Simulation summary

## a shorted capacitor of wurtzite Al0.67Sc0.33N (0001) between Mo(110) electrodes, 8 cation planes thick, ordered alloy with zigzag chains of the rarer cation, bcc Mo strained to fit the film, single domain, with In in place of all the outermost cations at its top interface, polarized toward the top interface, planes counted from the interface that the polarization points away from
r2SCAN+rVV10 results
remark: not checked against measurements; an interface reacted
average Bader charge of the cations in cation plane 7: 2.21 e
average Bader charge of the cations in cation plane 8: 0.82 e

## a shorted capacitor of polar (Pca21) Hf0.5Zr0.5O2 (001) between Mo(110) electrodes, 8 cation planes thick, ordered alloy, bcc Mo strained to fit the film, abrupt single-domain model, polarization counted from cubic fluorite, with Hf in place of all the outermost cations at its top interface, polarized toward the top interface, planes counted from the interface that the polarization points away from
r2SCAN+rVV10 results
remark: not checked against measurements
average Bader charge of the cations in cation plane 7: 2.67 e
average Bader charge of the cations in cation plane 8: 2.27 e

## a shorted capacitor of polar (Pca21) Hf0.5Zr0.5O2 (001) on Ti-ended TiN(111) and under Pd(111), 8 cation planes thick, ordered alloy, rock-salt TiN and fcc Pd strained to fit the film, abrupt single-domain model, polarization counted from cubic fluorite, polarized toward the top interface, planes counted from the interface that the polarization points away from
r2SCAN+rVV10 results
remark: not checked against measurements; the top electrode is strained by up to 5.4%
average Bader charge of the cations in cation plane 7: 2.66 e
average Bader charge of the cations in cation plane 8: 2.46 e

## short-circuited IrO2(100)/HfO2(001)/IrO2(100) capacitor with a polar Pca2_1 film and O-terminated electrodes, 8 cation planes thick, rutile IrO2 strained to fit the film, abrupt single-domain model, polarization counted from cubic fluorite, polarized from bottom to top, with one O moved from the film's outermost layer into the electrode at the top interface, one per 79 Å², neutral cell, planes counted from the interface that the polarization points away from
r2SCAN+rVV10 results
remark: not checked against measurements; the electrode is strained by up to 5.1%; the film became distorted at an interface
average Bader charge of the cations in cation plane 7: 2.65 e
average Bader charge of the cations in cation plane 8: 2.59 e

## TiN(001)/P4mm-KNbO3(001)/TiN(001) capacitor under short-circuit boundary conditions, 17 cation planes thick, ending in KO, rock-salt TiN strained to fit the film, started as one domain, polarity named as it started, planes counted from the interface that the polarization points away from
r2SCAN+rVV10 results
remark: not checked against measurements; the electrode is strained by up to 6.0%; the film split into two opposed domains, so its polarization and field are only means
average Bader charge of the cations in cation plane 7: 0.83 e
average Bader charge of the cations in cation plane 8: 2.82 e
average Bader charge of the cations in cation plane 9: 0.83 e
average Bader charge of the cations in cation plane 10: 2.80 e
average Bader charge of the cations in cation plane 11: 0.83 e
average Bader charge of the cations in cation plane 12: 2.81 e